Calculated properties

| Formula | Space group | System | measured | Theory | Remark | Result |
|---|---|---|---|---|---|---|
| monoclinic CdCu2SSe3Si(010) surface | Cm | t_film = 11.9 Å | - | HSE06 hybrid DFT | - | surface energy 0.47 J/m2 |
| hexagonal lanthanum indium oxide (LaInO3) | P63/mmc | Ba_La, sublattice concentration 1/6 | - | DD-r2SCANH | - | net spin moment of the cell 1 μB; largest spin moment on one atom 0.118 μB |
| orthorhombic MoSiZr(010) surface | Pnma | t_film = 5.2 Å | - | r2SCAN meta-GGA | - | surface energy 2.66 J/m2 |
| SnPt3S8 | - | sheet | - | DFT (PBEsol) | - | electron affinity 4.71 eV |
| monoclinic CaCs2Se4Zn2 | C2/m | - | - | DFT (PBEsol) | - | mean electronic relative permittivity 5.348; long-wavelength refractive index (mean over directions) 2.312 |
| Ge3SeTe2 | P3m1 | - | - | MGGAC | - | calculated widest gap near the Fermi level 0.674 eV; calculated gap between filled and empty levels 0.674 eV |
| orthorhombic ordered AlP0.2As0.2Sb0.6 | Imm2 | - | - | SOGGA | doubtful: it includes the strain energy of another functional's geometry | formation energy -0.14 eV/atom |
| tetragonal NiSn4(100) surface | P4/nbm | t_film = 12.5 Å | - | r2SCAN meta-GGA | doubtful | surface energy 0.70 J/m2 |
| tetragonal Al2LaSc2(100) surface | P4/mbm | t_film = 12.8 Å | - | DFT (PBEsol) | - | work function 3.93 eV |
| Sr2GdO4 | Pbam | (100) surface, 12.2 Å film | - | r2SCAN meta-GGA | - | calculated band gap 0.00 eV |
| monoclinic ordered Mg0.125Zn0.875O | C2 | V_O^0 (site 3 of 4), vs. pure elements, 32 atoms/cell | - | HSE06 hybrid DFT | doubtful: it includes the strain energy of another functional's geometry | formation energy 4.41 eV |
| orthorhombic CuS2Y | Pnma | Se_S (4-fold site), sublattice concentration 1/16 | - | BEEF-vdW | - | calculated widest gap near the Fermi level 1.717 eV; calculated gap between filled and empty levels 1.717 eV |
| tetragonal Al2AuBaGe(100) surface | I4mm | t_film = 13.3 Å | - | HSE06 hybrid DFT | - | calculated band gap 0.00 eV |
| CaF2 | Fm-3m | (311) surface, 6.5 Å film | CaF2 (Fm-3m): ionisation energy = 11.96 eV (printed as work function, Fermi energy plus half the gap) | DFT (PBEsol) | - | ionization energy 8.08 eV |
| trigonal MoS3SeTa | P-3m1 | V_Se^0, vs. pure elements, 36 atoms/cell | - | PET-OMat-S (machine-learned potential) | doubtful: it includes the strain energy of another functional's geometry | formation energy 2.56 eV |
| triclinic AgH2O5S | P-1 | - | - | DFT-LDA | - | calculated gap between filled and empty levels 0.000 eV |